Task: estimate the r²SCAN (on a learned potential's structures, which DFT didn't relax again where its forces were small, with any size correction from that potential's own relaxations) result for O4PtZn2 (#8) (ion: O, by: vacancy, directions: 1) (remark: here with no correction for the supercell's size).
Answer: Em(V_O) along the lowest-barrier path 2.66 eV